Simulation summary

According to DFT (r2SCAN), monoclinic SrSnHgO2I2 (Cm, no. 8) has a mean first-shell distance at the I site of 3.437 angstrom.

At the DFT-PBEsol level, monoclinic RbPI6 (C2/m, no. 12) shows a mean first-shell distance at the I site of 2.687 angstrom.

According to rVV10, monoclinic C2I4S2 (P21/c, no. 14) has a mean first-shell distance at the I site of 2.259 angstrom.